* GeO4Si (space group Cmmm): DFT-PBE longest O–neighbour distance in the first coordination sphere 1.954 Å
* HfO8TiW2 (space group Pmmm): DFT-r2SCAN longest O–neighbour distance in the first coordination sphere 2.057 Å
* HfO2 (space group C2/m), -1.6% biaxial strain in the (100) plane: DFT-r2SCAN longest O–neighbour distance in the first coordination sphere 2.203 Å, out-of-plane strain normal to (100) 1.657 %
* NbO8Ru3 (space group Cmmm), under biaxial strain of +1% in the (100) plane: DFT-PBE longest O–neighbour distance in the first coordination sphere 2.062 Å, out-of-plane strain normal to (100) -0.501 %
* SnGe2SiO8 (space group C2/m), +0.5% biaxial strain in the (001) plane: DFT-r2SCAN longest O–neighbour distance in the first coordination sphere 2.037 Å, out-of-plane strain normal to (001) -0.508 %
* InCu7O4 (space group C2/m), +2.25% biaxial strain in the (001) plane: DFT-r2SCAN longest O–neighbour distance in the first coordination sphere 1.865 Å, out-of-plane strain normal to (001) -3.708 %
* MoO9W2 (space group Cmmm): DFT-r2SCAN longest O–neighbour distance in the first coordination sphere 1.908 Å
* Rb2TeO3 (space group C2/m), +2% biaxial strain in the (010) plane: DFT-PBEsol longest O–neighbour distance in the first coordination sphere 1.874 Å, out-of-plane strain normal to (010) -1.231 %
* NbO4W (space group Pmn21), under biaxial strain of +3.6% in the (001) plane: DFT-PBE longest O–neighbour distance in the first coordination sphere 2.108 Å, out-of-plane strain normal to (001) -4.381 %
* GeO8Si2Zr (space group C2/m), pressurized to 6 GPa: DFT-r2SCAN longest O–neighbour distance in the first coordination sphere 2.033 Å, volumetric strain -2.122 %
* HgO2Pt (space group P21/c), ε_[010] = -2%, uniaxial: DFT-PBEsol longest O–neighbour distance in the first coordination sphere 2.139 Å, average lateral strain 0.797 %
* O4Sn3Zn (space group Pmm2), under biaxial strain of +1% in the (001) plane: PBE+D3(BJ) longest O–neighbour distance in the first coordination sphere 2.258 Å, out-of-plane strain normal to (001) -0.516 %